Within a mean-field microkinetic model on r²SCAN+rVV10//rev-vdW-DF2 (worse than guessing on published processes), thermal ALD of Ir on Ir(100) from Ir(EtCp)(chd), then O3, then H2 (doses: 10 Pa for 2 s then 100 Pa for 10 s then 100 Pa for 10 s, with 5 s purges, chd: 1,3-cyclohexadiene) (remark: this model missed its lab check; the model has no sink for the precursor's carbon, so any that stays limits growth; no growth of Ir; that may be false, as this functional puts deposition too far uphill) is found to have a net Ir GPC at 100 °C of 0.00 atoms/nm².